Calculations on a (10-10) slab of trigonal Ti6NO [P-31c] (8.9 Å slab) with PBEsol yield a work function of 3.23 eV.

Calculations on the (100) surface of CuMoO4-III [P-1] (4.6 Å film) with r2SCAN (remark: not the ground state) yield an electron affinity of 4.65 eV.